Calculated properties

Within PBEsol+D3(BJ), ordered Si<sub>0.5</sub>Ge<sub>0.1</sub>Sn<sub>0.4</sub> (space group I-4m2) is found to have an average volume per atom of 25.4 Å³ per atom.